Simulation summary

We ran r²SCAN + T-matrix and Boltzmann transport on Cu_Si in 4H-SiC (4H, Si(h) site, neutral charge state, 3 unpaired electrons, defect concentration 1×10²⁰ cm⁻³, directionally averaged) (remark: this method missed its lab check; leaves out scattering by the defect's spin or reorientation) and found that its κ_lat at 300 K with the defects modeled as pure mass disorder is 254 W/(m·K) and its lattice thermal conductivity κL at 300 K including only the force-constant perturbation of the defect is 273 W/(m·K). When As on N's site in wurtzite AlN (P63mc) (charge +2, 2 unpaired electrons, no free-carrier scattering, 1e20 defects/cm³, averaged over directions) is calculated with r²SCAN + T-matrix and Boltzmann transport (remark: this method missed its lab check on dopants that give free carriers; the defect's scattering is probably a little low; leaves out scattering by the defect's spin or reorientation; rough, as its electronic state depends on the k-points), the κL (300 K, boundary MFP 20 nm) is 24.1 W/(m·K), the κL (300 K, boundary MFP 100 nm) is 42.3 W/(m·K) and the κL (300 K, boundary MFP 1000 nm) is 58.0 W/(m·K). We ran PBEsol (partly with r²SCAN force constants) + T-matrix and Boltzmann transport on I_As in zinc-blende GaAs (F-43m) (1E20 defects/cc, defect charge +2, free-carrier scattering off) (remark: the same calculation in r2SCAN missed its lab check on dopants that give free carriers) and found that its κ_lat at 300 K with the defects modeled as pure mass disorder is 30.9 W/(m·K). We ran PBEsol (partly with r²SCAN force constants) + T-matrix and Boltzmann transport on As_N in wurtzite GaN (P63mc) (orientation-averaged, 1E20 defects/cm3, defect charge +1 e, 1 unpaired e⁻, free-carrier scattering not included) (remark: the same calculation in r2SCAN missed its lab check on dopants that give free carriers; the defect's scattering is probably a little low; leaves out scattering by the defect's spin or reorientation; rough, as its electronic state depends on the k-points; sensitive to a small gap between the defect's levels) and found that its κL (300 K, boundary MFP 20 nm) is 14.4 W/(m·K), its κL (300 K, boundary MFP 100 nm) is 28.9 W/(m·K) and its κL (300 K, boundary MFP 1000 nm) is 50.6 W/(m·K).